Simulation summary

- Mg3Ag2In (space group P4/mmm): HSE (remark: doubtful: it relaxed to a cell whose proportions differ from the given one's by over 8%) formation energy from the elements -0.19 eV atom⁻¹